Task: estimate the r2SCAN+rVV10 result for (0001)-oriented wurtzite Al0.67Sc0.33N between shorted (111)-oriented aluminum electrodes (8 cation planes thick, ordered alloy with zigzag chains of the rarer cation, fcc Al strained to fit the film, abrupt single-domain model, polarized from bottom to top, with one N vacancy in the layer of cation plane 2 from the bottom, one per 55 Å², neutral cell) (remark: not checked against measurements; an electrode reconstructed).
Answer: vacancy formation energy E_f (N2 reference at 0 K, no correction) 4.53 eV, electrons transferred from defect to bottom-electrode atoms (Bader) 0.34 and excess Bader electron count due to the defect, summed over the top electrode's own atoms 0.04

Task: estimate the RPBE on r2SCAN+rVV10 geometries result for a shorted parallel-plate capacitor made of (0001)-oriented WZ Al0.67Sc0.33N and (111)-oriented, titanium-terminated TiN electrodes (8 cation planes thick, ordered alloy with zigzag chains of the rarer cation, rock-salt TiN strained to fit the film, abrupt single-domain model, polarized from bottom to top, with one N vacancy in the layer of cation plane 4 from the bottom, one per 55 Å², neutral cell) (remark: not checked against measurements; the electrode is strained by up to 5.6%).
Answer: vacancy formation energy E_f (N2 reference at 0 K, no correction) 3.83 eV